CoAuAl3 in P3m1 | EAM (force field) | average volume per atom: 17 Å3/atom
Sn₃Mg in Cmmm | SevenNet-0 (machine-learned potential) | average volume per atom: 26 Å3/atom
La2NiAlO6 in C2/m | MACE-MPA-0 (machine-learned potential) | average volume per atom: 12 Å3/atom
VIrSr₂O₆ in I4/m | DFT-PBE | average volume per atom: 12 Å3/atom